DFT results

According to DD-PBE0 on HSE06 geometries, the Ti–F complex (Ti_Si–Fᵢ) in 4H-silicon carbide (4H polytype, charge 0, spin 1/2, on the quasi-cubic site of Si, about Cs symmetry, nucleus: Si with 4 C at 1.81 to 1.96 Å and 1 Ti at 2.58 Å, 2.58 Å from the atom with the most spin) (remark: this charge is never the stable one; rough, as it's sensitive to the k-mesh; the isotropic part lacks core polarization) has an isotropic HFCC of ²⁹Si of -4.78 MHz and an anisotropic HF interaction constant b for ²⁹Si (defined by A∥ = a + 2b) of -0.94 MHz.